DFT results

Formula  Symmetry  Theory  Density of states at the Fermi level with spin-orbit coupling [per eV per atom]
Pd7AgTe2  #139  r²SCAN  0.53
MgAuZn  #107  r²SCAN  0.26